Computed values

Within optPBE-vdW, Sr2Cr2O5 (Pmmm, #47) is found to have a near-Fermi-level density of states (DOS, window half-width ≈ 0.2 eV) of 0.620 states/eV per atom, a degree of spin polarisation around EF of 88.22 % and a maximum local spin moment of 2.189 Bohr magnetons.